Calculated properties

## orthorhombic Ga2AlSbAs2 (C222)
HSE results
remark: doubtful: the cell and its end members may not have kept one structure
ΔE_mix vs. F222 Ga2AlSb3 and F222 Ga2AlAs3: 28.13 meV atom⁻¹